Beryllium on the zinc site in zinc-blende ZnSe (No. 216) (neutral) was studied in r2SCAN (remark: a lower structure may have been missed; this charge state may not be the stable one), where its d(Be–Se) for the 4 closest Se atoms equals 2.28 Å and its Be–Se stretching force constant for the 4 nearest Se neighbors equals 2.9 eV/Å².